| crystal | symmetry | system | theory | film refractive index at 365 nm | k (film, λ = 365 nm) |
|---|---|---|---|---|---|
| ScIr₂Al | Fm3̄m | gap: HSE06, wavelength: 365, period: 100, width: 30, height: 150 | PBEsol, with independent particles | 3.21 | 1.96 |
| Sr₃AuSi₃ | C2/m | gap: HSE06, wavelength: 365, period: 100, width: 30, height: 150 | r2SCAN, with independent particles | 2.38 | 2.12 |
| TaIr₃H | Pm3̄m | gap: HSE06, wavelength: 365, period: 100, width: 30, height: 150 | r2SCAN, with independent particles | 3.99 | 4.31 |
| ordered Hf₀.₅Ti₀.₅O | Imm2 | gap: own, wavelength: 365, period: 100, width: 30, height: 150 | r2SCAN+U, with independent particles | 2.44 | 2.50 |
| TiRe₄N₃ | P6̄m2 | gap: HSE06, wavelength: 365, period: 100, width: 27, height: 150 | r2SCAN, with independent particles | 3.93 | 2.56 |
| Ca₁₂Al₈Sb₁₅As | Pm | gap: own, wavelength: 365, period: 100, width: 30, height: 150 | r2SCAN with the gap of VASP's r2SCAN, with independent particles | 3.71 | 2.67 |
| DyBiSbAsSe₆ | P2₁/m | gap: HSE06, wavelength: 365, period: 100, width: 30, height: 120 | r2SCAN with the gap of HSE06, with independent particles | 3.98 | 2.45 |
| La₆Al₁₄Sn₂₀Sb₁₉ | P3̄m1 | gap: HSE06, wavelength: 365, period: 100, width: 30, height: 150 | r2SCAN, with independent particles | 3.85 | 2.48 |
| CdSb₂Se₂S₂ | R3̄m | gap: G0W0, wavelength: 365, period: 100, width: 30, height: 150 | r2SCAN+D4 with the gap of G0W0@r2SCAN, with independent particles | 4.15 | 2.72 |
| YMgGa | P6₃/mmc | gap: HSE06, wavelength: 365, period: 100, width: 30, height: 180 | r2SCAN, with independent particles | 2.85 | 2.63 |
| Bi2SnS4 | Pnma | gap: G0W0, wavelength: 365, period: 100, width: 30, height: 150 | r2SCAN with the gap of G0W0@r2SCAN, with independent particles | 4.16 | 2.34 |
| TaGeAs | P4/nmm | gap: HSE06, wavelength: 365, period: 100, width: 30, height: 150 | PBEsol, with independent particles | 4.11 | 2.88 |
| Li₂In₂AlGe₂As | Imm2 | gap: own, wavelength: 365, period: 100, width: 30, height: 150 | r2SCAN, with independent particles | 3.95 | 2.77 |
| Sc₃ZrRh₄AsTe₃ | P4̄3m | gap: HSE06, wavelength: 365, period: 100, width: 30, height: 150 | r2SCAN with the gap of HSE06, with independent particles | 3.46 | 2.32 |
| Y₂Re₃In | R3̄m | gap: HSE06, wavelength: 365, period: 100, width: 30, height: 150 | r2SCAN, with independent particles | 2.79 | 2.63 |
| half-Heusler HfPtSn | - | gap: G0W0, wavelength: 365, period: 100, width: 30, height: 150 | r2SCAN with the gap of G0W0@r2SCAN, with independent particles | 4.20 | 3.25 |
| Mn₆Al₅Si₆ | I4/mmm | gap: HSE06, wavelength: 365, period: 100, width: 30, height: 150 | r2SCAN+rVV10, with independent particles | 4.11 | 2.40 |
| half-Heusler ScPtSb | F4̄3m | gap: HSE06, wavelength: 365, period: 100, width: 30, height: 150 | PBEsol with the gap of HSE06, with independent particles | 3.80 | 3.00 |
| Fe₂RuTe₃Se₃ | Pmn2₁ | gap: HSE06, wavelength: 365, period: 100, width: 27, height: 150 | r2SCAN+rVV10 with the gap of HSE06, with independent particles | 4.01 | 2.50 |
| ZrRuTe | F4̄3m | gap: own, wavelength: 365, period: 100, width: 30, height: 150 | r2SCAN, with independent particles | 3.97 | 2.83 |
| Sc₁₅Ru₂₀In₄Ga | I4/m | gap: HSE06, wavelength: 365, period: 100, width: 30, height: 150 | r2SCAN, with independent particles | 3.51 | 2.60 |
| Ta₅Re₄Ni | P4/m | gap: HSE06, wavelength: 365, period: 100, width: 30, height: 150 | r2SCAN, with independent particles | 3.58 | 3.03 |
| NbNi₂Zn | Fm3̄m | gap: HSE06, wavelength: 365, period: 100, width: 30, height: 150 | r2SCAN, with independent particles | 3.58 | 3.42 |
| YTiGe | I4/mmm | gap: HSE06, wavelength: 365, period: 100, width: 30, height: 150 | r2SCAN, with independent particles | 2.51 | 1.90 |
| RhVO4 | P21 | gap: HSE06, wavelength: 365, period: 100, width: 30, height: 150 | r2SCAN with the gap of HSE06, with independent particles | 2.83 | 1.79 |
| ErZrRu₂ | Fm3̄m | gap: HSE06, wavelength: 365, period: 100, width: 30, height: 150 | r2SCAN+U, with independent particles | 3.31 | 1.93 |
| W₅Mo₄Re₃C₁₂ | Amm2 | gap: HSE06, wavelength: 365, period: 100, width: 30, height: 135 | r2SCAN, with independent particles | 4.02 | 2.47 |
| PdMoO₄ | Cmmm | gap: HSE06, wavelength: 365, period: 100, width: 30, height: 150 | r2SCAN+U, with independent particles | 2.47 | 1.64 |
| CaGe₃Si₄ | P3̄m1 | gap: own, wavelength: 365, period: 100, width: 30, height: 150 | r2SCAN, with independent particles | 4.33 | 2.61 |
| HgGe₅Si₂SbAs | Imm2 | gap: HSE06, wavelength: 365, period: 100, width: 30, height: 100 | r2SCAN, with independent particles | 3.97 | 2.31 |
| Sc₃Au₃SnGe₂ | P3m1 | gap: HSE06, wavelength: 365, period: 100, width: 30, height: 150 | r2SCAN with the gap of HSE06, with independent particles | 3.01 | 2.86 |
| Ag2Pb2Te2Se | R-3m | gap: G0W0, wavelength: 365, period: 100, width: 30, height: 150 | r2SCAN+rVV10 with the gap of G0W0@r2SCAN, with independent particles | 3.14 | 3.50 |